Computed values

CaCuIrLa in #156
functional: optPBE-vdW
enthalpy of formation: -0.48 eV/atom

BCd in #166, at the lattice parameters of MgB
functional: r2SCAN+rVV10
mean density of states in a window of roughly ±0.2 eV centred on E_F: 0.234 states/eV per atom
average Fermi velocity: 10.02 10⁵ m/s
free-carrier plasma energy averaged over all directions: 8.258 eV
ħω_p,ab: 8.379 eV
c-axis Drude plasma frequency: 8.011 eV
bulk resistivity × MFP, directional mean: 9.428 10⁻¹⁶ Ω m²

MgCdSe2 in R3m
functional: DD-r2SCANH
calculated band gap: 2.77 eV

GaNiY2 in #123
functional: LDA
cell volume per atom: 19.6 A^3/atom

AlAsSSi in #156
functional: r2SCAN+rVV10
cell volume per atom: 22.6 A^3/atom

In2Ga3As3Bi2 in R3m
functional: PBEsol
minimum optical phonon frequency ω_min at the Γ point (imaginary modes negative): 20.26 cm-1

FrHgLiS2 in #119
functional: r2SCAN+D3(BJ)
static dielectric constant κ: 12.6

Ga2GeMgN4 in #121
functional: PBEsol
direction-averaged hole mass m_h (harmonic mean): 0.486 m0
modulus of rigidity (Hill average): 92.92 GPa
VRH Young's modulus: 236.4 GPa
single-crystal elastic constant C11: 252.0 GPa
single-crystal elastic constant C12: 128.4 GPa

B2CSe in #122
functional: GW (G0W0 from HSE06)
calculated minimum direct band gap: 1.871 eV

HgMg3S3Se in #8
functional: LDA
enthalpy of formation: -1.08 eV/atom

CGaTi2 in #166
functional: r2SCAN+rVV10
mean density of states in a window of roughly ±0.2 eV centred on E_F: 0.311 states/eV per atom
average Fermi velocity: 4.729 10⁵ m/s

Al2NbTi3 in #164
functional: PET-MAD-S 1.6 (machine-learned potential)
enthalpy of formation: -0.37 eV/atom

B3NP2 in #156
functional: GW (G0W0 from HSE06)
calculated minimum direct band gap: 2.454 eV

MgSSeZn in #1, +1.2% isotropic strain within the (001) plane
functional: PBEsol
remark: without LO-TO splitting
highest phonon wavenumber at q = 0 (without LO–TO splitting): 345 cm-1

H4Hf2SSe3 in #8
functional: r2SCAN+D3(BJ)
average distance from Se to its 4 nearest neighbors: 2.788 angstrom
average distance from S to its 4 nearest neighbors: 2.677 angstrom

CoGa2Ge2Ni in #115
functional: WC
mean density of states in a window of roughly ±0.4 eV centred on E_F: 0.576 states/eV per atom

CsF8RbSb2 in #5
functional: SevenNet-l3i5+D3(BJ) (machine-learned potential)
remark: doubtful: it relaxed to a cell whose proportions differ from the given one's by over 8%
bulk modulus B_0: 14 GPa

Ba2CsI6Tl in #146
functional: r²SCAN
mass per unit volume: 4.106 g/cm³
average nearest-neighbor distance: 3.481 angstrom
a-axis lattice constant: 9.108 angstrom
lattice parameter c: 23.19 angstrom
average nearest-neighbor distance at the 6-coordinate Cs site: 3.900 angstrom

BiTaO4 in Cm
functional: r²SCAN
enthalpy of formation: -2.34 eV/atom

strontia (SrO) in #186, at the lattice parameters of BaO
functional: CAM-B3LYP
calculated minimum direct band gap: 6.428 eV
experiment: unstrained SrO (NaCl type, Fm-3m): smallest direct gap 5.79 eV (single crystal, 2 K, direct gap at X point)

Ag2CsRbSe2 in #99, at the lattice parameters of CsRbNa2Se2
functional: PBEsol
remark: doubtful
⟨ε_∞⟩: 6.687
zero-frequency electronic refractive index (directional average): 2.586

AsMoP3Ta3 in #38
functional: PBEsol
cell volume per atom: 15.5 A^3/atom

F6NiPt in #148, -0.75% isotropic strain within the (10-10) plane
functional: HSE06
lattice parameter c: 13.51 angstrom
mass per unit volume: 6.133 g/cm³
average nearest-neighbor distance: 1.941 angstrom
shortest Pt nearest-neighbour distance: 1.931 angstrom
largest Pt–ligand distance in the first coordination shell: 1.933 angstrom
relative change in the (10-10) interplanar spacing: 0.669 %
experiment: unstrained F6NiPt (LiSbF6 type, R-3): a = 4.94, c = 13.69 Å (powder), density 6.35 g/cm³ (powder)

Cd6ZnS7 in R3m
functional: PBEsol
enthalpy of formation: -0.66 eV/atom